Calculated properties

We ran PBEsol on Rb substituting for Ba in BaFeO3 in Pm-3m (1 in 7) and found that its substitutional energy is 4.44 eV.